{"compound": "reaction IrOCl₃(g) + e⁻ → IrCl₃⁻(g) + O(g)", "method": "PBE0-D3(BJ)//ωB97X-D3(BJ)", "remark": "not checked against measurements; a ground state's spin is unsure", "thermochemical onset at 0 K [eV]": 0.49}
{"compound": "gas-phase ion-pair formation e⁻ + SiMe2(OH) → SiMe2⁺ + OH⁻ + e⁻", "method": "B2GP-PLYP-D3(BJ)//ωB97X-D3(BJ)", "remark": "not checked against measurements", "thermochemical onset at 0 K [eV]": 10.25}